Formula; System; Theory; Remark; Change in transition-state energy from the clean surface, with both energies relative to the gas [eV]
reaction MoCp(CO)2(NO)* + O* → MoCp(CO)(NO)* + CO2* on Mo(110) precovered with 4.6 O per nm²; 1.75 nm² of surface per periodic cell; rev-vdW-DF2; "this method missed its lab check on clean surfaces' barriers; the barrier may be too high, as the path starts above the reactants' lowest state; the clean surface's cell may differ in width; the clean surface's value is doubtful"; 1.21
the reaction Ru(CH2CHCH2)2(cod)* + O* → Ru(CH2CHCH2)(CH2CCH2)(cod)* + OH* on Ru(0001) precovered with 7.5 O per nm²; 1.59 nm² cell, cod: 1,5-cyclooctadiene; RPBE//rev-vdW-DF2; the clean surface's cell may differ in width; 0.74